Computed values

DFT (r2SCAN) gives CaYAuIn (P4mm) an elastic stiffness constant C$_{11}$ of 88.3 GPa, an elastic stiffness constant C$_{12}$ of 36.4 GPa, an elastic stiffness constant C$_{13}$ of 44.6 GPa, an elastic stiffness constant C$_{33}$ of 75.5 GPa, an elastic stiffness constant C$_{44}$ of 37.0 GPa and an elastic stiffness constant C$_{66}$ of 36.2 GPa.
DFT (r2SCAN) gives LiAgMgCl$_{4}$ (Imma, no. 74) a ΔE(VB1–VB2) of 0.03 eV.
r2SCAN+rVV10 predicts that CmSCl (P2$_{1}$/c, no. 14) has a shear modulus μ of 23.4 GPa, a Young's modulus of 60.5 GPa, a Poisson's coefficient ν of 0.29, a ρ$_{calc}$ of 6.74 g/cc, a bulk modulus under hydrostatic loading of 44.3 GPa and an elastic anisotropy index Aᵁ of 1.1.
DFT (r2SCAN) predicts that Zr$_{2}$Au (C2/m, no. 12) has a real permittivity ε′ at 633 nm of 1.3 and an imaginary part of the relative permittivity at 633 nm of 25.
r2SCAN+rVV10 shifted to the HSE06 gap predicts that K$_{2}$BaCaSb$_{2}$ (Pmc2$_{1}$, no. 26) has a theoretical absorption onset energy minus bandgap of 0.08 eV, a direct optical absorption onset E$_{onset}$ at 10 μm⁻¹ of 2.36 eV, a linear absorption coefficient (direct transitions, 589 nm) of 4.2 per μm and an ideal PCE at 0.5 μm absorber thickness (direct transitions only) of 24.8 %.
r2SCAN+rVV10 predicts that RbAuBrCl2 (C2/m) has a shortest Au–Cl distance of 2.34 angstrom, a shortest Au–Br distance of 2.43 angstrom and a shortest Rb–Cl distance of 3.42 angstrom.
DFT (r2SCAN) predicts that KEuCr$_{2}$O$_{8}$ (C2/m, no. 12) has a shortest Cr–O distance of 1.59 angstrom, a shortest Eu–O distance of 2.30 angstrom and a shortest K–O distance of 2.80 angstrom.
DFT (r2SCAN) predicts that CoNiCuSi (F-43m, no. 216) has a largest magnetic moment from the spin density integrated over an atomic sphere of 1.28 μB.
r2SCAN+rVV10 predicts that Cu2MgSiTe4 (I-42m) has a principal component of the electric field gradient at the copper site of -0.41 ×10²¹ V/m², a η$_{Q}$(Cu) of 0.00, a magnitude of C$_{Q}$(Cu) of 2.17 MHz, a frequency of the uppermost Cu NQR line of 1.08 MHz, a principal component of the electric field gradient at the magnesium site of 0.65 ×10²¹ V/m² and a η$_{Q}$(Mg) of 0.00.
DFT (r2SCAN) gives PrOs$_{4}$Sb$_{12}$ (Im-3, no. 204) an antimony 5p occupation number per atom of 3.2 and a DOS-weighted average of E − E$_{F}$ over occupied Sb 5p states of -2.87 eV.
DFT (r2SCAN) gives Sr$_{4}$ZnSn$_{8}$ (Pmm2, no. 25) a Sr 4d partial density of states at the Fermi level per eV per Sr atom of 0.36, a Zn 3d partial density of states at the Fermi level per eV per Zn atom of 0.010, a Sn 5s partial density of states at the Fermi level per eV per Sn atom of 0.030 and a Sn 5p partial density of states at the Fermi level per eV per Sn atom of 0.45.
r2SCAN with spin–orbit coupling gives Cs$_{3}$BaMg$_{2}$F$_{9}$ (P-3m1, no. 164) a SOC-induced valence-band spin splitting of 0.00 meV, an α (VB spin splitting) of 0.00 eV Å, a magnitude of the conduction-band spin splitting of 0.00 meV and a conduction band spin splitting parameter α$_{c}$ of 0.00 eV Å.
DFT (r2SCAN) gives Ti$_{6}$FeIr (I4/mmm, no. 139) a shear modulus μ of 57.9 GPa, a Young's modulus of 151 GPa, a Poisson's coefficient ν of 0.31, a ρ$_{calc}$ of 7.10 g/cc, a bulk modulus under hydrostatic loading of 131 GPa and an elastic anisotropy index Aᵁ of 0.65.
DFT (r2SCAN) gives Y$_{5}$Si$_{2}$As$_{2}$ (Cmce, no. 64) an elastic stiffness constant C$_{44}$ of 38.0 GPa, an elastic stiffness constant C$_{55}$ of 50.5 GPa and an elastic stiffness constant C$_{66}$ of 19.4 GPa.
r2SCAN+rVV10 gives InTi$_{3}$S$_{6}$ (P-3m1, no. 164) an avg. Bader vol. (In) of 26.0 Å³, an avg. Bader vol. (Ti) of 8.7 Å³ and an avg. Bader vol. (S) of 24.1 Å³.
DFT (r2SCAN) predicts that Cu2Au3Zn3 (P-62m) has a copper 3d occupation number per atom of 9.8, a DOS-weighted average of E − E$_{F}$ over occupied Cu 3d states of -2.87 eV, a gold 5d occupation number per atom of 9.8, a DOS-weighted average of E − E$_{F}$ over occupied Au 5d states of -5.17 eV, a zinc 3d occupation number per atom of 10 and a DOS-weighted average of E − E$_{F}$ over occupied Zn 3d states of -7.72 eV.